DFT results

rVV10 run on orthorhombic ordered ZnBr0.5Cl1.5 (Fmm2) finished: isotropic shear modulus μ (Hill approximation) = 9.79 GPa, VRH-averaged elastic modulus E = 25.42 GPa, max. Γ phonon freq. (computed cell) = 290.5 cm-1, ZnCl2–ZnBr2 mixing energy (P42/nmc endmembers as reference) = 3.139 meV/atom, Poisson's ratio (Hill) = 0.298
MACE-MPA-0 (machine-learned potential) run on PdCuIn2 (Fm-3m) finished: isotropic shear modulus μ (Hill approximation) = 12.94 GPa, VRH-averaged elastic modulus E = 37.11 GPa, elastic stiffness coefficient c11 = 97.68 GPa, elastic stiffness coefficient c12 = 90.40 GPa, elastic stiffness coefficient c44 = 28.02 GPa, Poisson's ratio (Hill) = 0.433
MACE-MPA-0 (machine-learned potential) run on monoclinic Hf4NbMoC6 (C2/m) finished: isotropic shear modulus μ (Hill approximation) = 193.7 GPa, VRH-averaged elastic modulus E = 479.5 GPa, max. Γ phonon freq. (computed cell) = 682.4 cm-1, Poisson's ratio (Hill) = 0.238, longitudinal wave velocity of the polycrystalline aggregate = 7.063 km s⁻¹, shear sound speed (polycrystalline) = 4.144 km s⁻¹
PET-OMAD-S (machine-learned potential) run on tetragonal ordered AgGa0.5In0.5S2 (I-4) finished: isotropic shear modulus μ (Hill approximation) = 15.50 GPa, VRH-averaged elastic modulus E = 43.03 GPa, elastic stiffness coefficient c11 = 77.71 GPa, elastic stiffness coefficient c12 = 60.14 GPa, elastic stiffness coefficient c13 = 56.27 GPa, elastic stiffness coefficient c33 = 74.61 GPa